Simulation summary

crystal  space group  system  theory  result
4H hexagonal Ag  -  ε = +2% along [11-20], all other strain components zero  MACE-MPA-0 (machine-learned potential)  E(ε) − E(0) 2.426 meV atom⁻¹; axial stress under uniaxial loading (tensile positive) 2.049 GPa
RuZrNbN2  R3m  -3% uniaxial strain along [0001]  MACE-MPA-0 (machine-learned potential)  E(ε) − E(0) 8.704 meV atom⁻¹; axial stress under uniaxial loading (tensile positive) -7.318 GPa
In<sub>2</sub>Sr<sub>3</sub>O<sub>6</sub>  I4/mmm, No. 139  (001) in-plane biaxial strain of -0.75%  MACE-MPA-0 (machine-learned potential)  E(ε) − E(0) 1.191 meV atom⁻¹; avg. in-plane stress (+ = tension) -1.574 GPa
8H-SiC  P6<sub>3</sub>mc, No. 186  (11-20) in-plane biaxial strain of -1.6%  CHGNet 0.3.0 (machine-learned potential)  E(ε) − E(0) 4.191 meV atom⁻¹; avg. in-plane stress (+ = tension) -4.128 GPa